Calculated properties

bilayer of MoSSe (S-Mo-Se from the bottom) over MoSSe (Se-Mo-S from the bottom) along the sliding path from AbA BcB to AbA CaC, compressive normal stress of 8 GPa across the layers, letters run bottom to top, capital letters denote anions by rev-vdW-DF2 (remark: the same calculation in r2SCAN+rVV10 missed its lab check; sensitive to the choice of valence shells) → domain wall (DW) width (shear type, Frenkel-Kontorova estimate) 1.96 nm
a bilayer of α-In2Se3-type In2S3 (fourfold side down) on α-In2Se3-type In2S3 (fourfold side up) sliding from AcBbA BcCaB to AcBbA CaAbC stacking, at +2% biaxial strain, sites lettered from the bottom, anions in capitals by optB86b-vdW (remark: the same calculation in r2SCAN+rVV10 missed its lab check; a layer's own planes slip at some shifts, so it may keep its form only by symmetry) → domain wall (DW) width (shear type, Frenkel-Kontorova estimate) 3.10 nm
a parallel bilayer of MoSi2N4 sliding from AbBcBbA BcCaCcB to AbBcBbA CaAbAaC stacking, at -4% biaxial strain, sites lettered from the bottom, anions in capitals by optB86b-vdW (remark: the same calculation in r2SCAN+rVV10 missed its lab check) → domain wall (DW) width (shear type, Frenkel-Kontorova estimate) 8.50 nm